compound	space group	system	functional	remark	⁷³Ge Fermi contact hyperfine interaction [MHz]	⁷³Ge dipolar hyperfine constant T (A∥ = a_iso + 2T) [MHz]
Ge	-	V_Ge defect, at the measured lattice, charge -1, spin 1/2, about Cs symmetry, nucleus: Ge with 3 Ge at 2.48 to 2.57 Å, 3.49 Å from the atom with the most spin, mean of 2 alike	DD-PBE0 on HSE06 geometries	probably depends on the cell's size; sensitive to the k-mesh; the isotropic part lacks core polarization	-18.1	-1.28
zinc-blende Si0.5Ge0.5	-	H_i–V_Si complex, an ordered alloy, charge -2, spin 1/2, about Cs symmetry, nucleus: Ge with 3 Si at 2.41 to 2.47 Å and 1 H at 2.69 Å, with the most spin, mean of 2 alike	PBEsol on HSE06 geometries	the isotropic part lacks core polarization	-147	-5.87
rutile GeO2	P4_2/mnm, tetragonal	H_i–V_Ge complex, charge -2, spin 1/2, about Cs symmetry, nucleus: Ge with 6 O at 1.78 to 1.95 Å, 3.37 Å from the atom with the most spin, mean of 2 alike	DFT-HSE06	the isotropic part lacks core polarization	0.86	-0.08
Si	-	Si_i–Ge_Si complex, charge -1, spin 1/2, about Cs symmetry, nucleus: Ge with 4 Si at 2.34 to 2.53 Å, part of the defect and with the most spin	PBEsol on HSE06 geometries	probably depends on the cell's size; sensitive to the k-mesh; the isotropic part lacks core polarization	-0.17	-4.94
ordered Hf0.5Zr0.5O2	Pc, monoclinic	Ge_Hf defect, polar orthorhombic phase, Hf and Zr in alternate (001) planes, charge +1, spin 1/2, about C1 symmetry, nucleus: Ge with 6 O at 1.89 to 1.98 Å, part of the defect, 1.89 Å from the atom with the most spin	DFT-HSE06	the isotropic part lacks core polarization	16.1	0.41